Calculated properties

a-SiO2 with a surface OH coverage of 4.1 per nm², reaction OH* + nPrCOOH → C4H7O2* + H2O (nPrCOOH = butanoic acid), simulation cell cross-section 1.45 nm²
functional: optB88-vdW//r²SCAN+rVV10
remark: r2SCAN+rVV10 missed its lab check on barriers; one patch of a glass that a learned potential made; the slab has a lower form
ΔE‡ (from the adsorbed state): 1.14 eV
apparent activation energy relative to the separated reactants: -0.35 eV